{"formula": "TaO2", "sg": "#12", "xc": "r²SCAN+rVV10", "maximum Drude plasma frequency [eV]": 3.30, "plasma frequency anisotropy ω_p,max/ω_p,mid": 1.5}